DFT results

| Compound | Symmetry | System | Functional | Remark | Result |
|---|---|---|---|---|---|
| TiCoNiSi3 | R3m | scandium-for-titanium substitution (ScTi), under -1% of biaxial strain in the (0001) plane (on the ordered crystal's own axes), 1 in 4 | LAK | doubtful: it includes the strain energy of another functional's geometry | substitution energy 0.75 eV |
| CaAl2Si2-type BaCd2As2 | P-3m1 | aluminum-for-cadmium substitution (AlCd), 25% Al | DFT (PBE) | - | calculated E_gap (HOMO-LUMO) 0.000 eV |
| niobium hemicarbide (Nb2C) | - | (10-10)-cut slab, about 11 Å thick, with Ti for the outermost Nb | DFT (PBE) | - | ⟨dNN⟩ 2.151 angstrom; separation of the outermost nuclei along the surface normal 9.369 angstrom; substituent–host nearest-neighbor distance in the film 2.069 angstrom |
| Cu2ICl | P-4m2 | - | B3PW91 | - | calculated Eg 2.17 eV |